Computed values

Calculations on C12H8N2O4S3 (P2_12_12, no. 18) with r²SCAN+rVV10 shifted to the HSE06 gap yield an onset of direct absorption at 1 per μm of 3.02 eV, a theoretical onset above band gap of 0.01 eV, an onset of direct absorption at 10 per μm of 3.03 eV, a direct absorption at 589 nm of 0.00 per μm and an efficiency of an ideal solar cell 0.5 μm thick by direct absorption of 4.0 %.